ZnBe2Se3 (space group I-4m2); a fit to the RPA's screening (on r2SCAN's bands); screening wave vector 1.26 Å⁻¹
CuAlGe2N4 (space group Pc); r2SCAN+rVV10; bulk modulus B 201 GPa
Ca3GeCl3 (space group Pm-3m); PBEsol; shear modulus of elasticity 20 GPa; tensile modulus 50 GPa
Ag2In2TeSe3 (space group C2), (11-1) surface; r2SCAN+rVV10; surface energy 0.4 J/m^2
Bi2OF4 (space group P-1); BSE on r2SCAN; X-ray linear dichroism (XLD) at the oxygen K edge 2.60 Mb; E_CBM − E_peak for the first O K-edge XANES peak (BSE) 0.6 eV
ZrTc2Zn (space group Fm-3m); r2SCAN+rVV10; magnetic moment per atom 0.0 μB/atom
Se2S (space group C2), temperature: 300; Boltzmann equation in r2SCAN+rVV10 (remark: relaxed again to a volume 9% smaller than its try's); mean κ_lat at T = 300 K obtained by solving the phonon Boltzmann equation with r2SCAN force constants 1.77 W/m·K; smallest eigenvalue of the κ_L tensor at 300 K (r2SCAN-BTE) 0.63 W/m·K; κ_L,max/κ_L,min at 300 K (r2SCAN, BTE) 6.03; r2SCAN Boltzmann-equation mean phonon linewidth relative to frequency at 300 K 3.00 %; fractional contribution of intermode tunnelling to κ_ph at T = 300 K from the phonon Boltzmann equation in r2SCAN 2.82 %
Ni4VO4(PO4)F2 (space group Cc); r2SCAN+U; phonon mean free path at 50% cumulative lattice thermal conductivity at 300 K (BTE, r2SCAN+U) 45.6 nm; r2SCAN+U BTE 4ph share of heat-carrying phonon scattering at T = 300 K 4.7 %
Cs5KTi2O7 (space group P21), temperature: 300; Boltzmann equation in PET-MAD, on a structure that the potential relaxed and DFT didn't; mean LTC at 300 K (phonon Boltzmann equation, machine-learned force field) 0.47 W/m·K; κ_ph at 300 K along the most thermally conductive direction, from the BTE using a machine learning potential (MLP) 0.50 W/m·K; lattice thermal conductivity along the least conductive direction at 300 K (BTE, machine-learned potential) 0.42 W/m·K; ratio of largest to smallest principal lattice thermal conductivity at 300 K from the phonon Boltzmann equation with a machine-learnt potential 1.20; κ_L,avg (300 K, isotopically pure, BTE, MLIP) 0.47 W/m·K; phonon ⟨Γ/ω⟩ at 300 K (MLIP, BTE) 6.95 %
ScGa2 (space group Imma), spin-orbit: if heavy; r2SCAN; r2SCAN resistivity of a square wire of width 8 nm at 300 K, including any spin-orbit correction 29.2 μΩ cm
(0001) Pb2GaSbO6 surface (space group R3); r2SCAN; surface energy 0.0 J/m^2
ScBeSi (space group P-6m2); phonons alone in PBEsol, at 300 K; electron MFP at 300 K 10.2 nm